DFT results

crystal & space group & system & theory & result \\
\hline
Nb3SeS3 & Cm & - & r2SCAN+rVV10 & ΔE$_f$ -1.2 eV/atom \\
Mo$_3$GaKO$_8$ & P6$_3$mc, hexagonal & - & DFT-r2SCAN & net magnetic moment μ 0.0 Bohr magnetons per atom \\
Pa$_3$LaN$_4$ & P4/nmm, tetragonal & spin polarisation off & DFT-r2SCAN & V/N 16 Å^3/atom \\
filled skutterudite Ir$_4$BaAs$_{12}$ & - & - & r2SCAN+rVV10 & theoretical E$_g$ 0.0 eV \\
gallium(III) sulfide & P2$_1$, monoclinic & - & r2SCAN+rVV10, without spin-orbit coupling, averaged at 300 K, over all directions & average hole effective mass 2.78 mₑ \\
tetragonal Mg$_6$NiFeO$_8$ & P4/mmm & - & r2SCAN+U & maximum on-site magnetic moment 3.40 Bohr magnetons; magnetic polarization J 0.00 T; lowest energy among non-FM spin configurations, referenced to FM -115 meV per magnetic atom \\
Bi$_4$Si$_3$Se$_{12}$ & I-43d, cubic & - & r2SCAN+rVV10 & bulk elastic modulus 24 GPa \\
manganese gallate & R-3, rhombohedral & - & r2SCAN+U & bulk elastic modulus 122 GPa \\
Th$_2$LaKTe$_4$(0001) surface & R-3m, rhombohedral & - & DFT-PBEsol & surface energy σ 0.4 J m⁻² \\
Nb$_{38}$RuO$_{39}$ & Pmmm, orthorhombic & - & DFT-r2SCAN & ΔE$_f$ -2.2 eV/atom \\
Ca$_3$PI$_3$(110) surface & I4$_1$32, cubic & - & DFT-r2SCAN & surface energy σ 0.3 J m⁻² \\
barium metatantalate & P-31m, trigonal & element: O, face: (0 0 1) & DFT-r2SCAN & surface oxygen vacancy formation energy 5.89 eV \\